DFT-r2SCAN gives tetragonal Ag₃Zn (P4/mmm) an orbital-resolved DOS at EF for Ag 4d (eV⁻¹ per Ag atom) of 0.040 and an orbital-resolved DOS at EF for Zn 3d (eV⁻¹ per Zn atom) of 0.005.

DFT-r2SCAN gives triclinic F₅H₂Tl₂ (P-1) a DOS effective mass md* of the conduction band of 3.5 mₑ, a Nc at 300 K of 1.7e+20 cm⁻³, a gap to the next-higher conduction band of 2.51 eV, an effective mass (holes) of 5.0 mₑ, a hole DOS effective mass of 9.6 mₑ and an effective valence band density of states (300 K) of 7.5e+20 cm⁻³.